First-principles data

gaseous C6F5, name: pentafluorophenyl radical by binary-encounter-Bethe (BEB) theory on G0W0 levels//ωB97X-D3(BJ) (remark: this method missed its lab check) → maximum total ionisation cross section by electron impact 15.3 Å²
gaseous SnCpCl3, name: trichloro(cyclopentadienyl)tin by binary-encounter-Bethe (BEB) theory on Hartree-Fock orbitals with an ωB97M-V threshold (remark: this method missed its lab check) → maximum total ionisation cross section by electron impact 22.4 Å²
gaseous ZnEt2(NMe3), name: diethyl(trimethylamine)zinc by binary-encounter-Bethe (BEB) theory on Hartree-Fock orbitals with an ωB97M-V threshold (remark: this method missed its lab check) → maximum total ionisation cross section by electron impact 24.8 Å²
gaseous As(NHMe)3, name: tris(methylamino)arsine by binary-encounter-Bethe (BEB) theory on G0W0 levels//ωB97X-D3(BJ) (remark: this method missed its lab check) → maximum total ionisation cross section by electron impact 21.5 Å²